Cu2ZnSiTe4 (space group Pc, No. 7)
functional: r²SCAN
E_form: -0.2 eV/atom

RuVO4 (space group Cm, No. 8), no spin
functional: r²SCAN
E_form: -1.9 eV/atom